DFT results

optB88-vdW//rev-vdW-DF2 run on NO adsorbed on Rh(111) precovered with 3.0 CH2CHCH2 per nm², 1.01 nm² cell (remark: the same calculation in rev-vdW-DF2 missed its lab check on clean surfaces) finished: surface binding energy of the adsorbate, E_b (negative if bound) = -2.68 eV, ΔE_ads relative to the clean surface (positive = weaker adsorption) = -0.08 eV
rev-vdW-DF2 run on BH₂OC(CF₃)(CHC(CF₃)(O)) surface species on Ir(111) (remark: this method missed its lab check; a bond is so stretched that an adsorbate may be little more than its pieces; a lower, chelated state may have been missed; some starts fell apart, so it may be short-lived) finished: surface binding energy of the adsorbate, E_b (negative if bound) = -2.24 eV
r2SCAN+rVV10//rev-vdW-DF2 run on MoH2(EtCp)2 adsorbed on Mo(110) precovered with 9.1 O per nm², 1.75 nm² cell (remark: the same calculation in rev-vdW-DF2 missed its lab check on clean surfaces; an adsorbate's ring lies on the surface, and has nearly left its metal) finished: surface binding energy of the adsorbate, E_b (negative if bound) = -3.95 eV
rev-vdW-DF2//r2SCAN+rVV10 run on SiH(NMe2)3 adsorbed on bare monoclinic HfO2(001), non-dissociative adsorption, θ = 0.95 nm⁻² (remark: not checked against measurements; the surface is metastable, as it has a lower form; at best metastable, as a reacted form is lower in r2SCAN+rVV10; a bond of the surface opens) finished: adsorption energy, negative when adsorption is favourable = -2.04 eV